First-principles data

YSc₂InN₄ (Pmm2, no. 25), +2% biaxial strain in the (001) plane, other dimensions held by rSCAN -> hole mass (harmonic mean over directions) 0.392 m_e, energy relative to the unstrained cell 13.62 meV/atom, mean in-plane stress, positive in tension 8.811 GPa
AlBNAs (P-6m2, no. 187) by DFT (LDA) -> hole mass (harmonic mean over directions) 0.149 m_e
Na₂CuClBr₂ (P3m1, no. 156) by DFT-PBE -> hole mass (harmonic mean over directions) 2.366 m_e
AgCdVO₄ (Pnma, no. 62), -2.4% uniaxial strain along [001] by PBE+U -> hole mass (harmonic mean over directions) 1.984 m_e
In2SbBr, sheet, on the lattice of In2SbCl by RPBE (remark: doubtful) -> hole mass (harmonic mean over directions) 0.789 m_e
TlSbHf2O6 (Amm2) by DFT-PBEsol -> hole mass (harmonic mean over directions) 0.699 m_e
K₂Ag₂SeTe (P4mm, no. 99) by mBJ -> hole mass (harmonic mean over directions) 0.689 m_e
In₃GaSe₂S₂ (R3m, no. 160), +3% biaxial strain in the (0001) plane, other dimensions held by PBE+D3(BJ) (remark: doubtful) -> hole mass (harmonic mean over directions) 0.401 m_e
Ga2SeS (P3m1), at 4.5 GPa by r2SCAN+rVV10 -> hole mass (harmonic mean over directions) 0.310 m_e
HfGeO4 (P21212) by DFT-PBEsol -> hole mass (harmonic mean over directions) 1.539 m_e
SnGeSi₄N₈ (Pm, no. 6), +2.4% uniaxial strain along [100], other dimensions held by GFN1-xTB (tight binding) -> hole mass (harmonic mean over directions) 2.307 m_e, energy relative to the unstrained cell 4.820 meV/atom, uniaxial stress, positive in tension 5.406 GPa
Pb5Zr3Ti2O15 (R3m), +2.4% biaxial strain in the (0001) plane, other dimensions held by DFT-PBE (remark: doubtful) -> hole mass (harmonic mean over directions) 0.987 m_e
GeWO₅ (I4mm, no. 107) by DFT-PBEsol (remark: doubtful) -> hole mass (harmonic mean over directions) 1.401 m_e
Sc₂InAlN₄ (R-3m, no. 166), +2.4% biaxial strain in the (0001) plane, other dimensions held by DFT-PBEsol -> hole mass (harmonic mean over directions) 0.643 m_e, mean in-plane stress, positive in tension 11.63 GPa
Mo₄S₅Se₃ (Cm, no. 8), -3.6% biaxial strain in the (100) plane, other dimensions held by GFN1-xTB (tight binding) (remark: doubtful: it relaxed to a cell whose proportions differ from the given one's by over 8%) -> hole mass (harmonic mean over directions) 1.268 m_e, energy relative to the unstrained cell 28.14 meV/atom, mean in-plane stress, positive in tension -7.194 GPa
YAgOS (R3m) by DFT-PBEsol -> hole mass (harmonic mean over directions) 0.518 m_e